DFT results

Within LDA, a tungsten-on-niobium substitution in Rb2NbSeCl5 (space group I4mm) (substituted fraction x = 1/4) (remark: doubtful: it includes the strain energy of another functional's geometry) is found to have an energy of substitution of 2.18 eV.
Within MACE-MPA-0+D3(BJ) (machine-learned potential), a cesium-on-potassium substitution (next to 4 F and 2 H) in K2HF (space group P4/mmm) (substituted fraction x = 1/16) is found to have an energy of substitution of 0.33 eV.
Within LDA, a sodium-on-calcium substitution in CaAl2O4 (space group P2_1/m) (substituted fraction x = 1/4) (remark: doubtful: it includes the strain energy of another functional's geometry) is found to have an energy of substitution of 4.93 eV.
A manganese-on-vanadium substitution in CaVB4 (space group P6/mmm) (substituted fraction x = 1/4) was studied in mBEEF, where its energy of substitution equals 2.15 eV.
A gallium-on-silicon substitution in Cu2MnSiSe4 (space group Pmn2_1) (substituted fraction x = 1/4) was studied in r2SCAN, where its energy of substitution equals -0.41 eV.
An yttrium-on-calcium substitution in Sr2CaAu (space group Cmcm) (substituted fraction x = 1/6) was studied in LAK (remark: doubtful: it includes the strain energy of another functional's geometry), where its energy of substitution equals 0.50 eV.
A cobalt-on-tin substitution in Ti2Sn (space group P6_3/mmc) (substituted fraction x = 1/12) was studied in MACE-MPA-0 (machine-learned potential), where its energy of substitution equals 0.35 eV.
Ca substituting for Mg (site 3 of 3) in Mg5P8 (space group C2/m) (1 in 10) was studied in LAK (remark: doubtful: it includes the strain energy of another functional's geometry), where its energy of substitution equals -1.31 eV.
Within BEEF-vdW, Ta substituting for Nb in Nb2Ga3Al3 (space group P-4m2) (1 in 8) (remark: doubtful) is found to have an energy of substitution of 0.54 eV.
An arsenic-on-antimony substitution (site 2 of 3) in In5AlSb6 (space group P-4m2) (substituted fraction x = 1/24) was studied in PBEsol, where its energy of substitution equals -0.22 eV.
Within LDA, a phosphorus-on-selenium substitution (next to 2 Cd and 2 Zn) in Cd3Zn5S5Se3 (space group Cm) (substituted fraction x = 1/6) (remark: doubtful: it includes the strain energy of another functional's geometry) is found to have an energy of substitution of 1.81 eV.
A radium-on-cesium substitution (site 2 of 2) in CsFeF4 (space group P4/nmm) (substituted fraction x = 1/4) was studied in GAM (remark: not the ground state; doubtful: the cell's symmetry or starting geometry may have kept it from a lower structure), where its energy of substitution equals -3.08 eV.
Within r2SCAN, an iron-on-tin substitution in CsRbSnI6 (space group F-43m) (substituted fraction x = 1/4) is found to have an energy of substitution of 1.47 eV.
A scandium-on-tantalum substitution (site 2 of 2) in TaSi2C3 (space group Cm) (substituted fraction x = 1/6) was studied in PBEsol, where its energy of substitution equals -1.07 eV.
A titanium-on-lutetium substitution in LuCuO2 (space group P6_3/mmc) (substituted fraction x = 1/8) was studied in MACE-MPA-0 (machine-learned potential), where its energy of substitution equals 1.70 eV.
Within r²SCAN+rVV10, a lead-on-antimony substitution (next to 2 Se and 4 Te) in Ge2Sb2SeTe4 (space group Cm) (substituted fraction x = 1/8) (remark: doubtful) is found to have an energy of substitution of -0.57 eV.
Within LDA, an indium-on-thallium substitution (next to 3 S) in Tl3SCl (space group C2/m) (substituted fraction x = 1/18) (remark: doubtful: it includes the strain energy of another functional's geometry) is found to have an energy of substitution of -0.08 eV.
An indium-on-palladium substitution in BaLa2PdO5 (space group P4/mbm) (substituted fraction x = 1/4) was studied in PBEsol, where its energy of substitution equals 1.32 eV.
Within PET-OMAD-S (machine-learned potential), Zr substituting for Ti in Ti2Ni2Ag (space group P4/mbm) (1 in 12) is found to have an energy of substitution of -0.02 eV.
An iodine-on-tellurium substitution (site 1 of 3) in MgCd5Te6 (space group P-4m2) (substituted fraction x = 1/12) was studied in r²SCAN+D4, where its energy of substitution equals 1.05 eV.
Within BLYP, a rhodium-on-strontium substitution (10-fold site) in Sr3V2O8 (space group R-3m) (substituted fraction x = 1/6) (remark: doubtful: it includes the strain energy of another functional's geometry) is found to have an energy of substitution of 8.86 eV.
Within SevenNet-l3i5 (machine-learned potential), a sodium-on-cobalt substitution in TaCo2 (space group Fd-3m) (substituted fraction x = 1/16) is found to have an energy of substitution of 3.46 eV.
Within PBEsol, a silver-on-ruthenium substitution in BaLaRu2Ge2 (space group P4mm) (substituted fraction x = 1/8) is found to have an energy of substitution of 0.85 eV.
Pd substituting for Pt (site 2 of 2) in NbPt3 (space group Pmmn) (1 in 24) was studied in MACE-MPA-0 (machine-learned potential), where its energy of substitution equals 0.25 eV.
A barium-on-strontium substitution (16-fold site) in Sr2Pd5P2 (space group P4/mmm) (substituted fraction x = 1/8) was studied in HSE06, where its energy of substitution equals 0.58 eV.
Within HSE06, an arsenic-on-germanium substitution in BaAuGe (space group P2_13) (substituted fraction x = 1/8) is found to have an energy of substitution of -0.70 eV.
A sodium-on-silicon substitution in zincblende SiGe (substituted fraction x = 1/27) was studied in HSE06 (remark: doubtful: it includes the strain energy of another functional's geometry), where its energy of substitution equals 3.19 eV.
Within mBEEF, Pb substituting for Ag in Mg13Ag2 (space group P-1) (1 in 6) (remark: doubtful: it includes the strain energy of another functional's geometry) is found to have an energy of substitution of 0.54 eV.
Within HSE06, a zirconium-on-tantalum substitution (site 3 of 3) in Ta5W3 (space group P4/mmm) (substituted fraction x = 1/20) is found to have an energy of substitution of 0.91 eV.
Within HSE06, an aluminum-on-gallium substitution (site 3 of 4) in InGa4N5 (space group Cm) (substituted fraction x = 1/12) (remark: doubtful: it includes the strain energy of another functional's geometry) is found to have an energy of substitution of -1.86 eV.
A silicon-on-aluminum substitution in Nb6PtAl (space group Pm-3) (substituted fraction x = 1/4) was studied in HSE06, where its energy of substitution equals -0.74 eV.
Within r2SCAN, a strontium-on-calcium substitution in CaPdBN (space group P4/nmm) (substituted fraction x = 1/16) is found to have an energy of substitution of 0.30 eV.